Calculations on Mn2Co [P-3m1] with r2SCAN (remark: doubtful) yield a volume of 12.7 Å³/atom.